A (010) slab of Pt3S2Se4 in Cm (d_slab = 7.4 Å) was studied in DFT (PBE) (remark: doubtful: it includes the strain energy of another functional's geometry), where its surface energy equals 1.0 J/m2. Within DFT (PBE), a (11-20) slab of GeSiCSn in P3m1 (d_slab = 5.6 Å) is found to have a surface energy of 0.9 J/m2. A (001) slab of fcc Cu (d_slab = 3.6 Å) was studied in DFT (PBEsol), where its surface energy equals 1.8 J/m2. Experiment gives Cu (Fm-3m) a mean surface energy of 1.78 J/m². A (100) slab of SiO2 in I41/amd (d_slab = 3.5 Å) was studied in DFT (r2SCAN), where its surface energy equals 1.0 J/m2. Measurements on SiO2 (phase not stated) find a mean surface energy of 0.307 J/m² (silica). Within DFT (PBE), the (10-10) surface of anti-CdI2-type Ti2O in P-3m1 (10.2 Å film) (remark: doubtful: it includes the strain energy of another functional's geometry) is found to have a surface energy of 2.6 J/m2. A (11-20) slab of Si2CGe in R3m (d_slab = 8.4 Å) was studied in DFT (r2SCAN) (remark: doubtful: the cells may differ in a second way, such as a distortion that only some of them made, so their differences needn't come from the stated change), where its surface energy equals 0.7 J/m2. A (001) slab of MoFe2B4 in Immm (d_slab = 6.3 Å) was studied in optB86b-vdW (remark: doubtful: it includes the strain energy of another functional's geometry), where its surface energy equals 2.9 J/m2. The (001) surface of Na in Pm-3n (7.5 Å film) was studied in DFT (PBE), where its surface energy equals 0.2 J/m2. When Na (Im-3m) is measured, the mean surface energy is 0.28 J/m². Within DFT (PBE), the (010) surface of NbWSi4 in Cmmm (8.0 Å film) is found to have a surface energy of 2.1 J/m2. Within DFT (r2SCAN), a (010) slab of HfWO4 in Cmmm (d_slab = 13.9 Å) is found to have a surface energy of 1.0 J/m2. The (010) surface of HfTa2C3 in Immm (9.0 Å film) was studied in DFT (r2SCAN), where its surface energy equals 1.7 J/m2. A (100) slab of Cs2ZrPAs in Immm (d_slab = 10.4 Å) was studied in SevenNet-l3i5 (machine-learned potential), where its surface energy equals 0.3 J/m2.